Computed values

formula, system, functional, remark, "transition-state level, with the zero of energy at the separated reactants [eV]", transition-state energy relative to the adsorbed state [eV]
amorphous SiO₂ with 4.1×10¹⁴ OH/cm², "reaction [C4H11O2Si]* + Ru(tmm)(CO)3 → [C4H11O2Si]Ru(tmm)(CO)2* + CO (Ru(tmm)(CO)3 = tricarbonyl(trimethylenemethane)ruthenium) at a full inhibitor layer of butyltrihydroxysilane (bound by Si(nBu)(OH)3 + H* → SiC4H11O2* + H2O; 2.8 per nm²), less one molecule per cell,, simulation cell cross-section 1.45 nm²", HSE06-D3(BJ)//r2SCAN+rVV10, "not checked against measurements; from a constrained structure, not a true saddle; one patch of a glass that a learned potential made; the slab has a lower form", 1.27, 1.93